Simulation summary

Calculations on the orthorhombic CoSiW (1 0 0) surface (space group Pnma, no. 62) (9.0 Å thick) with PW91 (remark: doubtful: it includes the strain energy of another functional's geometry) yield a surface formation energy of 3.09 J m⁻². Calculations on the hexagonal Cu3Sn (0001) surface (space group P63/mmc, no. 194) (4.2 Å thick) with PBE (remark: doubtful: it includes the strain energy of another functional's geometry) yield a surface formation energy of 0.77 J m⁻². Calculations on hexagonal Mg3Sr (space group P63/mmc, no. 194) with LDA yield a V/N of 27.8 Å3/atom. With PBEsol, we obtain for orthorhombic AsGaInP (space group Pmm2, no. 25) an a-axis lattice constant of 4.049 Å, a cell parameter along the b axis of 4.076 Å and a c lattice constant of 5.799 Å.